r2SCAN run on tetragonal MoSi2 (No. 139), freestanding (110) thin film (t = 2.94 nm), 13 atomic layers, with 5.6 O atoms/nm² adsorbed in an ordered layer on the top face finished: z(O) − z(highest film atom) = 1.17 Å, shortest O(ads)–Si interatomic distance = 1.81 Å, shortest O(ads)–Mo interatomic distance = 2.21 Å